| Formula | Space group | Method | Result |
|---|---|---|---|
| alpha-MnS | Fm-3m | r2SCAN | mean linear thermal expansion (100 K) 9.2 ppm/K; mean linear thermal expansion (200 K) 13.4 ppm/K; mean linear thermal expansion (300 K) 14.6 ppm/K; mean linear thermal expansion (400 K) 15.0 ppm/K; mean linear thermal expansion (500 K) 15.2 ppm/K; mean linear thermal expansion (700 K) 15.4 ppm/K |
| CoNi3Si8 | Pm-3m, No. 221 | r2SCAN | mean linear thermal expansion (100 K) 3.1 ppm/K; mean linear thermal expansion (200 K) 7.4 ppm/K; mean linear thermal expansion (300 K) 9.1 ppm/K; mean linear thermal expansion (400 K) 9.8 ppm/K; mean linear thermal expansion (500 K) 10.2 ppm/K; mean linear thermal expansion (700 K) 10.6 ppm/K |
| Ni2Sc2O7 | Fd-3m, No. 227 | r2SCAN+U | mean linear thermal expansion (1000 K) 9.9 ppm/K; mean linear thermal expansion (1300 K) 10.1 ppm/K |
| Ruddlesden-Popper distrontium titanate | - | r2SCAN | mean linear thermal expansion (1000 K) 12.7 ppm/K; mean linear thermal expansion (1300 K) 12.8 ppm/K |